{"compound": "NaLiZnO2 (sodium lithium zinc oxide)", "space_group": "C2/m", "method": "PBEsol", "theoretical widest gap near the Fermi level [eV]": 1.752, "theoretical gap between filled and empty levels [eV]": 1.752}
{"compound": "ordered In0.4Ga0.2Al0.4N", "space_group": "I-4m2", "system": "neutral Al-on-Ga antisite defect, 50-atom host supercell, chemical potentials taken from the elemental phases", "method": "PBEsol", "formation energy [eV]": -1.7}
{"compound": "Rh3Ni", "space_group": "Pmmm", "system": "(110) surface, 10.8 Å film", "method": "HSEsol", "remark": "doubtful: it includes the strain energy of another functional's geometry", "surface energy [J/m2]": 2.5}
{"compound": "intermetallic RhCo5Pt2", "space_group": "I4/mmm", "system": "neutral Rh-on-Co antisite defect (next to 8 Co and 4 Pt), 32 atoms/cell", "method": "PBEsol", "density of states within about 0.4 eV of the Fermi level [states/eV per atom]": 1.285, "spin polarisation near the Fermi level [%]": -34.25, "net spin moment of the cell [μB]": 38.42, "largest spin moment on one atom [μB]": 1.868}
{"compound": "Nb6C5N", "space_group": "P-31m", "system": "(10-10) surface plane, d_slab = 13.8 Å", "method": "PBEsol", "work function [eV]": 4.2}
{"compound": "ilmenite-type ZnGeO3", "space_group": "R-3", "system": "(10-11) surface plane, d_slab = 12.4 Å", "method": "rigid-ion Morse (force field)", "surface energy [J/m2]": 1.9}
{"compound": "PdSnSe2 (palladium tin selenide)", "system": "film, in (11-20) orientation,, ≈8-Å-thick layer with the outermost Sn substituted by Fe, indices in the ordered crystal's lattice basis", "method": "HSE06", "magnetic moment [μB/atom]": 0.3}
{"compound": "Ba2MnO3 (barium manganese oxide)", "space_group": "C2/c", "system": "Rb on the Ba site (site 2 of 2), on 1 of 8 sublattice sites", "method": "HSE06", "remark": "not the ground state", "substitution energy [eV]": 2.3}